tetragonal Cu2Ba2PSbF2 (space group P4mm)
functional: OFR2
remark: doubtful: it includes the strain energy of another functional's geometry
E_f: -1.78 eV/atom

orthorhombic TiW3S6Te2 (space group Imm2)
functional: MACE-MPA-0 (machine-learned potential)
remark: doubtful: it includes the strain energy of another functional's geometry
E_f: -0.67 eV/atom